DFT results

We ran r²SCAN on the cerium cobalt phosphide Ce2Co5P3 [P-4m2] (remark: the magnetic order is undecided) and found that its highest magnetic moment on any atom is 1.97 μ_B, its magnetisation μ0M is 0.14 T and its magnitude of the spin polarization at the Fermi level is 8 %.